Computed values

(110)-oriented CoCu3Sc4 surface (P4/mmm), t_film = 8.9 Å; GGA-PBEsol; average nearest-neighbor distance 2.589 angstrom; separation of the film's two opposite outermost atomic planes 6.992 angstrom; minimum atomic pair distance r_min 2.450 angstrom
CaPtGe (P-62m), (10-10) surface, 18.2 Å film; r²SCAN; average nearest-neighbor distance 2.723 angstrom; separation of the film's two opposite outermost atomic planes 17.21 angstrom; minimum atomic pair distance r_min 2.532 angstrom
GaAlNP (Pmc21), (110) surface, 15.2 Å film; HSE06; average nearest-neighbor distance 1.998 angstrom; separation of the film's two opposite outermost atomic planes 13.99 angstrom; minimum atomic pair distance r_min 1.765 angstrom
Sc3SeS2 (Immm), (001) surface, 11.1 Å film; r²SCAN; average nearest-neighbor distance 2.597 angstrom; separation of the film's two opposite outermost atomic planes 9.490 angstrom; minimum atomic pair distance r_min 2.566 angstrom